DFT results

RbY2TlS4 in P-6m2 | vdW-DF-C09 | mean electron effective mass 0.79 electron masses